Computed values

Compound & Space group & Case & Functional & Remark & E$_{em}$ for electron capture at q = +3 (vertical, if radiative) [eV] & Franck-Condon photoionization energy for electron release from charge +2 [eV] \\
\hline
bixbyite In$_{2}$O$_{3}$ & Ia-3, no. 206 & C substitutional on O complexed with H in an interstitial position, net spin moment: 0 μB for charge +3, 1 μB for charge +2, metastable defect configuration for charge +3 & HISS & it has rearranged away from the named sites; one charge is never the lowest (negative U); such values missed their lab check & 0.29 & 3.10 \\